Computed values

Compound  Symmetry  Case  Method  Result
NiAs-type MoN  P63/mmc  +2.25% biaxial strain in the (11-20) plane, other dimensions held  DFT (r2SCAN)  average nearest-neighbor distance 2.207 Å; minimum distance from N to its nearest neighbors 2.207 Å; maximum first-shell bond length around nitrogen 2.213 Å
HfTiSe4  Cmmm  +4.5% uniaxial strain along [100], other dimensions held  DFT (r2SCAN)  average nearest-neighbor distance 2.573 Å; minimum distance from Hf to its nearest neighbors 2.591 Å; maximum first-shell bond length around hafnium 2.857 Å
Ga$_{2}$GeSiO$_{7}$  Cm  in the In$_{2}$GeSiO$_{7}$ lattice  DFT-PBEsol  average nearest-neighbor distance 1.775 Å; average distance from the Ga site to its 6 nearest neighbors 2.144 Å
ordered In$_{0.625}$Sc$_{0.375}$N  Cmm2  +1.5% equibiaxial strain in (010), other strain components zero  DFT-PBEsol  average nearest-neighbor distance 2.140 Å; minimum distance from N to its nearest neighbors 2.108 Å; maximum first-shell bond length around nitrogen 2.198 Å